Simulation summary

1. substitutional H on an O site in amorphous indium silicon oxide (In/Si = 14/1), defect charge -1, H bridging two In at 1.77 and 2.32 Å, H to nearest O 2.57 Å: r2SCAN (remark: a learned potential made the glass; this method's wavenumbers just missed their lab check) highest harmonic wavenumber of H 1622 cm-1, Bader charge of H -0.41 e
2. interstitial H in amorphous Sn-Zn-O with an Sn/Zn atomic ratio of 1/2, defect charge -1, H bridging two Zn at 1.59 and 1.68 Å, H to nearest O 2.61 Å: r2SCAN (remark: a learned potential made the glass; this method's wavenumbers just missed their lab check) highest harmonic wavenumber of H 1761 cm-1, Bader charge of H -0.40 e
3. H at an interstitial site in amorphous In-Si-Zn oxide (In:Si:Zn = 3:1:2 at. ratio), defect charge -1, H bridging Zn and In at 1.68 and 1.84 Å respectively, H to nearest O 2.73 Å: r2SCAN (remark: a learned potential made the glass; this method's wavenumbers just missed their lab check) highest harmonic wavenumber of H 1708 cm-1, Bader charge of H -0.43 e
4. H at an interstitial site in amorphous In-Al-Zn oxide (In:Al:Zn = 3:1:2 at. ratio), defect charge -1, H bridging two In at 1.82 and 1.90 Å, H to nearest O 2.31 Å: r2SCAN (remark: a learned potential made the glass; this method's wavenumbers just missed their lab check) highest harmonic wavenumber of H 1806 cm-1, Bader charge of H -0.46 e